Within EAM (force field), orthorhombic TiAlAg2 (#63) (remark: doubtful: it relaxed to a cell whose proportions differ from the given one's by over 8%) is found to have a B0 of 102 GPa.

Within PBEsol, monoclinic In3AlN3As (#8) (in the unit cell of In3AlN3P) (remark: without LO-TO splitting) is found to have a highest Γ-point phonon frequency of 656 1/cm.

Within PBEsol+DMFT, tetragonal SrHfNiAs2 (#119) is found to have a computed energy gap of 0.00 eV.

cubic HfCu3S4 (#215) was studied in PET-OMat-S (machine-learned potential), where its polycrystalline longitudinal sound velocity equals 3.623 km s⁻¹, its S-wave velocity of the polycrystalline material equals 2.062 km s⁻¹ and its elastic Debye temperature θD equals 244.9 K.